Simulation summary

Calculations on a neutral lanthanum-site vacancy in orthorhombic CsLaCdTe3 (Cmcm) (36-atom simulation cell) with PBEsol yield a total magnetization of the cell of 0.988 μB and a largest local spin magnetic moment μ_spin of 0.122 μB. With r2SCAN, we obtain for sodium on the hafnium site in rhombohedral HfTi3C3N (R3m) (substituted fraction x = 1/4) a lattice parameter along the a axis of 3.098 angstrom, a c-axis lattice parameter of 30.50 angstrom, an average nearest-neighbor distance at the 6-coordinate dopant site of 2.318 angstrom and a volumetric strain based on volume per atom of -0.263 %.